{"formula": "OH-terminated m-HfO2(-111) (terminal OH: 2.3 nm⁻², bridging OH: 2.3 nm⁻²)", "case": "F atom (bonded to W; F-W 1.84 Å; one of 2 alike) of intact adsorbed WF6, adsorption density 0.76 nm⁻²", "xc": "r2SCAN+rVV10", "height above the adsorbate-free surface's top heavy atom [Å]": 2.1}